Computed values

crystal & symmetry & system & functional & length of lattice vector a [Å] & mean dopant-site bond length (CN = 8) [Å] & relative change in mean atomic volume [%] \\
\hline
MoNiSi & F-43m & Cu substituting for Ni, 1 in 8 & GGA-PBE & 5.614 & 2.462 & 0.512 \\